{"compound": "SiSSe", "space_group": "Pm", "method": "RPA@r2SCAN", "energy relative to the ordered Pmm2 structure [meV/atom]": -5.968}
{"compound": "MgZnHg2SeTe3", "space_group": "Pm", "method": "PET-OMat-S (machine-learned potential)", "energy relative to the ordered Pmm2 structure [meV/atom]": -3.620}
{"compound": "Ag5Cu2Au", "space_group": "Pm", "method": "EAM (force field)", "remark": "doubtful: it relaxed to a cell whose proportions differ from the given one's by over 8%", "energy relative to the ordered Pmm2 structure [meV/atom]": 6.636}
{"compound": "PbSnTe2", "space_group": "Pmmm", "method": "PET-OMat-S (machine-learned potential)", "energy relative to the ordered Pmm2 structure [meV/atom]": 0.427}
{"compound": "TiTa2NiAl8", "space_group": "Fmmm", "system": "Fmmm-type order, 80% pairs of dissimilar atoms", "method": "GAM", "remark": "doubtful: it includes the strain energy of another functional's geometry", "energy relative to the ordered Pmm2 structure [meV/atom]": 32.79}
{"compound": "AlGaSSe2", "space_group": "Imm2", "method": "PBEsol", "energy relative to the ordered Pmm2 structure [meV/atom]": 0.303}
{"compound": "Ti2SSe3", "space_group": "Cm", "method": "HSE06", "remark": "doubtful: it includes the strain energy of another functional's geometry", "energy relative to the ordered Pmm2 structure [meV/atom]": -4.780}
{"compound": "Zn6SSe2Te3", "space_group": "Amm2", "method": "M06-SX", "remark": "doubtful: it includes the strain energy of another functional's geometry", "energy relative to the ordered Pmm2 structure [meV/atom]": 0.626}
{"compound": "BeZnSeTe", "space_group": "I-4m2", "method": "HSE06", "energy relative to the ordered Pmm2 structure [meV/atom]": 6.256, "orientationally averaged effective hole mass (harmonic average) [mₑ]": 0.301}
{"compound": "Ni4Sn3Sb", "space_group": "C2/m", "method": "optPBE-vdW", "remark": "doubtful: it includes the strain energy of another functional's geometry", "energy relative to the ordered Pmm2 structure [meV/atom]": 1.540}
{"compound": "CaSnCd2O4", "space_group": "Pm", "method": "r²SCAN", "remark": "doubtful: it includes the strain energy of another functional's geometry", "energy relative to the ordered Pmm2 structure [meV/atom]": 36.67}
{"compound": "Mg2CdSnSe4", "space_group": "C2", "method": "HSE06", "remark": "doubtful: it includes the strain energy of another functional's geometry", "energy relative to the ordered Pmm2 structure [meV/atom]": 4.365}
{"compound": "IrCoNi2Al4", "space_group": "Fmmm", "method": "LDA", "remark": "doubtful: it includes the strain energy of another functional's geometry", "energy relative to the ordered Pmm2 structure [meV/atom]": 2.125}
{"compound": "Hg2Ge2SeS", "space_group": "Fmm2", "method": "WC", "remark": "doubtful: it includes the strain energy of another functional's geometry", "energy relative to the ordered Pmm2 structure [meV/atom]": -3.385}
{"compound": "Mg2HgZnSeTe3", "space_group": "Amm2", "method": "HSE06", "energy relative to the ordered Pmm2 structure [meV/atom]": -20.72}
{"compound": "Co6NiPd", "space_group": "Pm", "system": "Pm-type order, 67% pairs of dissimilar atoms", "method": "HSE06", "remark": "doubtful: it includes the strain energy of another functional's geometry", "energy relative to the ordered Pmm2 structure [meV/atom]": -1.886}